Calculated properties

1. the bcc Mo(110) / I4/mmm Al4Ca(100) junction, listed from the bottom up, matched at 21:3 surface cells, strained by up to 0.8%, each crystal's close-packed rows turned from the last one's by 9°: r²SCAN + Landauer transport (remark: this method missed its lab check on sharp joins of pure metals; an idealized interface) specific resistance (resistance × area) 2.76 fΩ m², average electron reflection coefficient, incident from the bottom Mo 80.2 %, mean backscattering probability for electrons from the upper Al$_{4}$Ca 47.7 %, Landauer conductance per unit area 0.2318 ×10¹⁵ S/m²
2. planar fault with fault vector ≈ [0.7 -0.7 0.5] obtained by relaxing the 1/2[1 $\bar{1}$ 1](1 1 0) APB in CsCl-type RhAl: LAK + Landauer transport (remark: the same calculation in r2SCAN missed its lab check on pure metals' clean boundaries; it slid to another displacement vector as it relaxed) specific resistance (resistance × area) 3.68 fΩ m², average reflection probability R 59.4 %, Landauer conductance per unit area 0.1615 ×10¹⁵ S/m²
3. Σ11 (110) twist grain boundary in bcc W: PBEsol + spin-orbit coupling + Landauer transport (remark: the same calculation in r2SCAN missed its lab check) specific resistance (resistance × area) 2.07 fΩ m², average reflection probability R 60.9 %, Landauer conductance per unit area 0.2935 ×10¹⁵ S/m²
4. Ir/Ru/Ir trilayer of fcc Ir(111) and hcp Ru(0001), the Ru being 2 atomic planes thick, listed from the bottom up, strained by up to 0.4%, close-packed rows parallel, the two leads aligned: PBEsol + spin-orbit coupling + Landauer transport (remark: the same calculation in r2SCAN missed its lab check on sharp joins of pure metals; an idealized interface) specific resistance (resistance × area) 0.348 fΩ m², average reflection probability R 38.8 %, Landauer conductance per unit area 1.116 ×10¹⁵ S/m²